monoclinic (P21/c) Hf0.5Zr0.5O2 with Ga on 6.25% of the cation sites and compensating vacancies on 1.56% of the O sites, clamped to the polar phase's (001) plane at -1% biaxial strain, in its own lowest orientation, one quasi-random Hf15Zr15Ga2O63 cell by r2SCAN (remark: not checked against measurements) → mean strain-clamped static permittivity, electronic plus ionic 18.6, static permittivity normal to the film at fixed strain, with its long axis along the film's normal and its twofold axis in the film's plane 16.2, mean electronic dielectric constant 4.67, lowest eigenvalue of the clamped static dielectric tensor 15.6, intermediate principal static dielectric constant at constant strain 19.6, maximum principal static dielectric constant, strain-clamped 20.5
Hf0.5Zr0.5O2 in the tetragonal P42/nmc phase with 18.8% cerium substitution on the cation sublattice, fully relaxed Hf13Zr13Ce6O64 supercell, one special quasi-random structure by r2SCAN (remark: the same calculation in r2SCAN+rVV10 missed its lab check; the tetragonal cell is distorted, and is tetragonal only on average) → mean strain-clamped static permittivity, electronic plus ionic 33.2, lowest eigenvalue of the clamped static dielectric tensor 26.5, intermediate principal static dielectric constant at constant strain 33.0, maximum principal static dielectric constant, strain-clamped 40.2
Co-substituted m-phase Hf0.5Zr0.5O2 (P21/c) with a Co cation fraction of 9.38% and a compensating O-vacancy fraction of 4.69%, fully relaxed Zr15Hf14Co3O61 supercell, one special quasi-random structure by r2SCAN → mean strain-clamped static permittivity, electronic plus ionic 18.0, lowest eigenvalue of the clamped static dielectric tensor 15.8, intermediate principal static dielectric constant at constant strain 18.8, maximum principal static dielectric constant, strain-clamped 19.4
gallium-doped tetragonal ZrO2 (space group P42/nmc) with Ga on 6.25% of its cation sites and compensating vacancies on 1.56% of its O sites, Zr30Ga2O63 SQS supercell, one configuration, matched to the polar phase's (111) plane at -2% biaxial strain, own lowest-energy orientation by LDA (remark: the same calculation in r2SCAN+rVV10 missed its lab check) → mean strain-clamped static permittivity, electronic plus ionic 35.5, static permittivity normal to the film at fixed strain, with its fourfold axis at about 55° to the film's normal 43.4, lowest eigenvalue of the clamped static dielectric tensor 20.5, intermediate principal static dielectric constant at constant strain 33.8, maximum principal static dielectric constant, strain-clamped 52.0
gadolinium-doped tetragonal Hf0.5Zr0.5O2 (space group P42/nmc) with Gd on 12.5% of its cation sites and compensating vacancies on 3.12% of its O sites, Hf14Zr14Gd4O62 SQS supercell, one configuration, matched to the polar phase's (001) plane at -2% biaxial strain, own lowest-energy orientation by r2SCAN (remark: the same calculation in r2SCAN+rVV10 missed its lab check; the tetragonal cell is distorted, and is tetragonal only on average; nearer to cubic than to tetragonal) → mean strain-clamped static permittivity, electronic plus ionic 27.8, out-of-plane static dielectric constant at fixed strain, with the fourfold axis along the film normal 23.8, lowest eigenvalue of the clamped static dielectric tensor 23.0, intermediate principal static dielectric constant at constant strain 28.4, maximum principal static dielectric constant, strain-clamped 32.0
polar Pca2₁ phase of Hf0.5Zr0.5O2 with 6.25 cat.% Lu and compensating vacancies on 1.56% of O sites, (111) thin film under +2% biaxial strain, one quasirandom Hf15Zr15Lu2O63 supercell by PBEsol (remark: not checked against measurements) → mean strain-clamped static permittivity, electronic plus ionic 27.3, κ along the surface normal of the film (static, fixed strain) 25.6, mean electronic dielectric constant 5.24, κ along the long axis a (static, fixed strain) 22.4, strain-clamped static dielectric constant εbb 29.0, ε33^S (static, polar axis c) 30.4
polar o-Hf0.5Zr0.5O2 with 6.25% of the cations replaced by Ti, (001) thin film under +3% biaxial strain, one quasirandom Hf15Zr15Ti2O64 supercell by r²SCAN+rVV10 (remark: not checked against measurements) → mean strain-clamped static permittivity, electronic plus ionic 29.9, κ along the surface normal of the film (static, fixed strain) 31.0, mean electronic dielectric constant 4.95, κ along the long axis a (static, fixed strain) 21.8, strain-clamped static dielectric constant εbb 36.9, ε33^S (static, polar axis c) 31.0
polar Pca2₁ phase of HfO2 with 6.25 cat.% Y and compensating vacancies on 1.56% of O sites, (111) thin film under -1% biaxial strain, one quasirandom Hf30Y2O63 supercell by r2SCAN (remark: not checked against measurements) → mean strain-clamped static permittivity, electronic plus ionic 21.0, κ along the surface normal of the film (static, fixed strain) 21.5, mean electronic dielectric constant 4.65, κ along the long axis a (static, fixed strain) 18.6, strain-clamped static dielectric constant εbb 22.3, ε33^S (static, polar axis c) 22.0
zinc-doped tetragonal HfO2 (space group P42/nmc) with Zn on 9.38% of its cation sites and compensating vacancies on 4.69% of its O sites, fully relaxed Hf29Zn3O61 supercell, one special quasi-random structure by HSE06 (remark: the same calculation in r2SCAN+rVV10 missed its lab check; the tetragonal cell is distorted, and is tetragonal only on average) → mean strain-clamped static permittivity, electronic plus ionic 23.6, lowest eigenvalue of the clamped static dielectric tensor 20.9, intermediate principal static dielectric constant at constant strain 23.9, maximum principal static dielectric constant, strain-clamped 25.9
Y/Nb co-doped tetragonal ZrO2 (P42/nmc) with 3.12% Y and 3.12% Nb on the cation sites, fully relaxed Zr30YNbO64 supercell, one special quasi-random structure by HSE06 (remark: the same calculation in r2SCAN+rVV10 missed its lab check) → mean strain-clamped static permittivity, electronic plus ionic 52.0, lowest eigenvalue of the clamped static dielectric tensor 19.0, intermediate principal static dielectric constant at constant strain 66.4, maximum principal static dielectric constant, strain-clamped 70.6
monoclinic P21/c HfO2 with uncompensated V_O on 4.69% of the O sites, fully relaxed Hf32O61 supercell by HSE06 (remark: not checked against measurements) → mean strain-clamped static permittivity, electronic plus ionic 17.2, mean electronic dielectric constant 4.77, lowest eigenvalue of the clamped static dielectric tensor 14.3, intermediate principal static dielectric constant at constant strain 17.6, maximum principal static dielectric constant, strain-clamped 19.6
Hf0.5Zr0.5O2:Ce (6.25 cat%) in the monoclinic P21/c phase, Hf15Zr15Ce2O64 SQS supercell, one configuration, matched to the polar phase's (001) plane at -3% biaxial strain, own lowest-energy orientation by r²SCAN+rVV10 (remark: not checked against measurements) → mean strain-clamped static permittivity, electronic plus ionic 18.3, static permittivity normal to the film at fixed strain, with its long axis along the film's normal and its twofold axis in the film's plane 16.0, mean electronic dielectric constant 4.90, lowest eigenvalue of the clamped static dielectric tensor 15.7, intermediate principal static dielectric constant at constant strain 19.0, maximum principal static dielectric constant, strain-clamped 20.1
tetragonal (P42/nmc) HfO2 doped with Mo on 6.25% of the cation sites and charge-compensating vacancies on 3.12% of the cation sites, fully relaxed Hf29Mo2O64 supercell, one special quasi-random structure by r²SCAN+rVV10 (remark: this method missed its lab check; the tetragonal cell is distorted, and is tetragonal only on average) → mean strain-clamped static permittivity, electronic plus ionic 37.5, lowest eigenvalue of the clamped static dielectric tensor 20.2, intermediate principal static dielectric constant at constant strain 40.4, maximum principal static dielectric constant, strain-clamped 52.0
polar Pca2₁ phase of HfO2 with 6.25 cat.% In and compensating vacancies on 1.56% of O sites, (111) thin film under +2% biaxial strain, one quasirandom Hf30In2O63 supercell by r²SCAN+rVV10 (remark: not checked against measurements) → mean strain-clamped static permittivity, electronic plus ionic 23.1, κ along the surface normal of the film (static, fixed strain) 21.1, mean electronic dielectric constant 4.68, κ along the long axis a (static, fixed strain) 19.6, strain-clamped static dielectric constant εbb 24.7, ε33^S (static, polar axis c) 24.8
Pca2₁ HfO2 with 6.25% Nb on cation sites and 3.12% N on anion sites, fully relaxed Hf30Nb2O62N2 supercell, one special quasi-random structure by r2SCAN → mean strain-clamped static permittivity, electronic plus ionic 23.1, κ along the long axis a (static, fixed strain) 19.7, strain-clamped static dielectric constant εbb 25.2, ε33^S (static, polar axis c) 24.3
TiO2:Al,Li (rutile, 2 Al_Ti + 2 Li_i in 8 f.u.), minimum-energy configuration among those tried, relaxed to σ = 0, SG C2, ideal rutile axes a ≤ b, one domain, 0 K, constant strain by r²SCAN+rVV10 with PBEsol's Born charges and ε∞ (remark: this method missed its lab check; undoped rutile TiO2 comes out much too soft) → mean static dielectric constant ε0 37.8, static dielectric constant along a 29.4, b-axis static dielectric constant 30.2, zero-frequency relative permittivity for E ∥ c 53.8
anatase cell of 8 TiO2 units in which scandium replaces 1 of the titanium atoms and chlorine replaces 1 of the oxygen atoms, single-domain Cm phase, lowest-energy configuration sampled, clamped at its stress-free lattice, 0 K, parent anatase axes ordered a ≤ b by LDA (remark: the same calculation in r2SCAN+rVV10 missed its lab check; a very soft mode makes the permittivity uncertain along one axis; functionals give different space groups; the cell is polar, so this may be a frozen ferroelectric's response) → mean static dielectric constant ε0 70.1, static dielectric constant along a 43.6, b-axis static dielectric constant 143, zero-frequency relative permittivity for E ∥ c 23.6
tetragonal (P42/nmc) HfO2 with Ce on 6.25% of the cation sites, clamped to the polar phase's (111) plane at -1% biaxial strain, in its own lowest orientation, one quasi-random Hf30Ce2O64 cell by LDA (remark: the same calculation in r2SCAN+rVV10 missed its lab check; the tetragonal cell is distorted, and is tetragonal only on average) → mean strain-clamped static permittivity, electronic plus ionic 19.8, static permittivity normal to the film at fixed strain, with its fourfold axis at about 55° to the film's normal 14.4, lowest eigenvalue of the clamped static dielectric tensor 14.0, intermediate principal static dielectric constant at constant strain 15.0, maximum principal static dielectric constant, strain-clamped 30.3
P21/c monoclinic phase of ZrO2 with Y dopants on 6.25% of cation sites and Nb co-dopants on 6.25%, fully relaxed Zr28Y2Nb2O64 supercell, one special quasi-random structure by r2SCAN → mean strain-clamped static permittivity, electronic plus ionic 21.0, lowest eigenvalue of the clamped static dielectric tensor 17.0, intermediate principal static dielectric constant at constant strain 22.2, maximum principal static dielectric constant, strain-clamped 23.9
ytterbium-doped tetragonal Hf0.5Zr0.5O2 (space group P42/nmc) with Yb on 18.8% of its cation sites and compensating vacancies on 4.69% of its O sites, fully relaxed Hf13Zr13Yb6O61 supercell, one special quasi-random structure by r2SCAN (remark: the same calculation in r2SCAN+rVV10 missed its lab check; the tetragonal cell is distorted, and is tetragonal only on average; nearer to cubic than to tetragonal) → mean strain-clamped static permittivity, electronic plus ionic 30.9, lowest eigenvalue of the clamped static dielectric tensor 27.7, intermediate principal static dielectric constant at constant strain 29.4, maximum principal static dielectric constant, strain-clamped 35.6
anatase TiO2 co-doped with 1 Y and 1 Ta on Ti sites per 8 formula units, lowest-energy arrangement identified, zero stress, space group P1, ideal anatase setting with a ≤ b, monodomain, clamped (constant-strain) response at 0 K by PBEsol (remark: the same calculation in r2SCAN+rVV10 missed its lab check; the cell is polar, so this may be a frozen ferroelectric's response) → mean static dielectric constant ε0 47.0, static dielectric constant along a 58.4, b-axis static dielectric constant 58.4, zero-frequency relative permittivity for E ∥ c 24.0
SrTiO3 (perovskite, 8 f.u. cell, 3 La in place of Sr, 3 Al in place of Ti), single stress-free SQS, space group P1, pseudocubic axes a ≤ b ≤ c, single-domain response at 0 K and constant strain by r²SCAN+rVV10 with PBEsol's Born charges and ε∞ (remark: this method missed its lab check; omits the quantum motion that keeps real SrTiO3 non-polar) → mean static dielectric constant ε0 79.1, static dielectric constant along a 81.3, b-axis static dielectric constant 113, zero-frequency relative permittivity for E ∥ c 43.1
polar orthorhombic (Pca21) Hf0.75Zr0.25O2 with Ba on 3.12% of the cation sites and compensating vacancies on 1.56% of the O sites, stress-free, one quasi-random Hf23Zr8BaO63 cell by PBEsol → mean strain-clamped static permittivity, electronic plus ionic 23.5, κ along the long axis a (static, fixed strain) 21.2, strain-clamped static dielectric constant εbb 25.1, ε33^S (static, polar axis c) 24.4
polar Pca2₁ phase of Hf0.5Zr0.5O2 with 12.5 cat.% Y and compensating vacancies on 3.12% of O sites, (001) thin film under 0% biaxial strain, one quasirandom Hf14Zr14Y4O62 supercell by PBEsol (remark: not checked against measurements) → mean strain-clamped static permittivity, electronic plus ionic 25.6, κ along the surface normal of the film (static, fixed strain) 29.5, mean electronic dielectric constant 5.14, κ along the long axis a (static, fixed strain) 21.6, strain-clamped static dielectric constant εbb 25.8, ε33^S (static, polar axis c) 29.5